DFT results

At the HSE06 level, a randomly substituted solid solution of Co0.25Zn0.75TiO3 [R-3, rhombohedral] shows a computed band gap of 3.78 eV.
At the HSE06 level, the Al–Si complex (Al(Ge)–Si(Ge)) in rutile GeO2 shows a net spin moment (charge 0) of 1 μB and a net spin moment (charge -1) of 0 μB.
According to r2SCAN+rVV10, the (10-11) facet of CaSb2Zn2 [P-3m1, trigonal] (top layer Zn, then Sb) has a surface energy of 0.48 J/m2.
At the r2SCAN with HSE06 band edges level, a Pt vacancy in BaPt2S3 [P41212, tetragonal] (under the most favorable growth conditions for the defect) shows a formation energy with Fermi level at valence band top (charge -2) of 3.03 eV.
According to r2SCAN on a learned potential's paths, vacancy-mediated Si self-diffusion in Si3Y [I4/mmm, tetragonal] (path: the easiest that leads in all three directions) has a migration barrier in all three directions of 1.59 eV.
According to CCSD(T) embedded in RPA+, H diffusing interstitially in zinc-blende SZn (q = -1) (remark: this method missed its lab check) has a migration barrier (in all three dimensions) of 1.07 eV.
At the r2SCAN+rVV10 level, Mo6SnTe6 [C2/m, monoclinic] shows an exfoliation energy of 21.7 meV/Å², an exfoliation energy of 74 meV/atom, a layer states at Fermi level of 0.14 per eV per atom, a layer band overlap of 0.10 eV and a layer work function of 4.45 eV.
According to r2SCAN with HSE06 band edges, Sn on Zn's site in Ag2ZnSnS4 [I-42m] (in the growth that favours it most) has a formation energy with Fermi level at valence band top (charge +2) of -0.46 eV and a formation energy with Fermi level at valence band top (charge 0) of 0.94 eV.
At the r2SCAN level, the (110) surface of Zn2GaPN4 [I-4] (ending in half a plane of ZnGa over N, from the bulk band edges) shows an ionization energy of 6.08 eV.
According to HSE06, a randomly substituted solid solution of AgInSeS [I-42d, tetragonal] has a computed band gap with spin-orbit coupling of 1.18 eV and a computed gap bowing of 0.00 eV.
According to r2SCAN with HSE06 band edges, a native F interstitial in CdF6Pd [R-3, rhombohedral] has a zero phonon line (hole capture at charge -1) of 2.44 eV, a relaxation energy (hole capture at charge -1) of 1.06 eV, an emission peak if radiative (hole capture at charge -1) of 1.38 eV and an emission width at 300 K (hole capture at charge -1) of 0.55 eV.
According to r2SCAN, the (111) facet of Cu4MnSn [F-43m, cubic] (top layer half a plane of Sn, then Cu) has a work function of 4.36 eV.
According to r2SCAN, the (40-1) facet of MnNb2Se4 [C2/m, monoclinic] (top layer half a plane of Se, then half a plane of Mn, half a plane of Nb, half a plane of Se, half a plane of Se, half a plane of Nb, Se, half a plane of Mn, half a plane of Se and Nb) has an outer atoms move out from slab middle (Se) of -0.01 Å.
According to HSE06, the (110) facet of CrF5 [Pbcm, orthorhombic] (top layer F, then 2 F, from the bulk band edges) has an electron affinity of 7.87 eV.
At the r2SCAN level, the (001) surface of Mn5GeB2 [I4/mcm] (ending in half a plane of Ge over 2 Mn) shows a surface energy of 1.59 J/m2.
According to HSE06, the (111) facet of Cs2F6InNa [Fm-3m, cubic] (top layer half a plane of Na, then CsF3, from the bulk band edges) has an ionization energy of 8.08 eV.
At the r2SCAN level, the (001) facet of FeO4Ru [P21/c, monoclinic] (top layer O, then O and FeRu, from the bulk band edges) shows an ionization energy of 6.09 eV.
At the r2SCAN with HSE06 band edges level, an As vacancy in As4Cd2Si [Pnma, orthorhombic] (Wyck. 4c, x/a = 0.1, y/b = 0.25, z/c = 0.96) (remark: further charges may be stable) shows a transition level above valence band (+1/0) of 0.10 eV, a transition level below conduction band (+1/0) of 0.68 eV, a transition level above valence band (0/-1) of 0.25 eV, a transition level below conduction band (0/-1) of 0.52 eV, a transition level above valence band (-1/-2) of 0.49 eV and a transition level below conduction band (-1/-2) of 0.28 eV.
According to r2SCAN+rVV10 with HSE06 band edges, substitutional F on the Se site in Mg4Se6Sn [Cc, monoclinic] (Wyckoff 4a (0.12, 0.27, 0.29), at the chemical potential limit that most favors the defect) has a formation energy with Fermi level at valence band top (charge +1) of -0.04 eV, a formation energy with Fermi level at valence band top (charge 0) of 1.62 eV and a formation energy with Fermi level at valence band top (charge -1) of 2.83 eV.
At the r2SCAN+rVV10 level, Mg2Na14Te9 [P-3, trigonal] shows an energy above hull of 7 meV/atom, a cohesive energy of 2.77 eV/atom, a density of 3.07 g/cm³ and a formation energy with spin-orbit coupling of -1.084 eV/atom.
At the r2SCAN level, the (011) facet of NSc2Zr [Immm, orthorhombic] (top layer Sc, then N and, on the other side, top layer Zr, then Sc) shows a mean surface energy of 1.66 J/m² and a mean tensile surface stress averaged over directions of 1.7 N/m.
At the r2SCAN+rVV10 level, a randomly substituted solid solution of AgGa(Te0.1S0.9)2 [I-42d, tetragonal] shows a mixing energy of 13.4 meV/atom, an interaction parameter of 0.297 eV per shared site, a density of 4.93 g/cm³ and a volume above Vegard's law of -0.2 %.
According to r2SCAN, the (110) facet of cubic Laves phase Co2Hf (top layer half a plane of Co, then HfCo) has a work function of 4.15 eV.
At the HSE06 level, the Be–C complex (Be(C)–C(i)) in C [Fd-3m, cubic] (remark: Be_C–C_i(+2) has rearranged away from the named sites) shows a binding energy (positive if they attract) (Fermi level at the valence band's top) of 10.67 eV and a binding energy (positive if they attract) (Fermi level at mid-gap) of 4.56 eV.